When a two-dimensional crystal of S2Zr is calculated with PBE, the electron affinity (EA) is 5.38 eV.